Calculated properties

- HfFe2Ni3 (space group Imm2): rVV10 (remark: doubtful: it includes the strain energy of another functional's geometry) energy of mixing from HfFe5 and HfNi5 in the F-43m structure 44.65 meV/atom
- Sb2OS2 (space group Cmc21), (100) surface, 7.7 Å film: rVV10 (remark: doubtful: it includes the strain energy of another functional's geometry) surface energy 0.45 J/m²
- MnN (space group Fm-3m, No. 225), Br incorporated on the N sublattice (Br_N), 1 in 16: rev-vdW-DF2 (remark: not the ground state; doubtful: it includes the strain energy of another functional's geometry) substitution energy 4.57 eV
- Hf2CoAl8 (space group P4/mmm): OFR2 density of states within about 0.4 eV of the Fermi level 0.364 states/eV per atom